Compound	Symmetry	Functional	Result
spinel CdAl2O4	Fd-3m	AFQMC on cohesion (with the RPA's size correction)	E_coh (AFQMC) 5.52 eV/atom; correlation share of E_coh 34 %
Ni4TiGeO8	F-43m	HSE06	E (HSE06) 218 GPa; G_HSE06 83 GPa; HSE06 bulk modulus 200 GPa; characteristic acoustic impedance 41.91 MRayl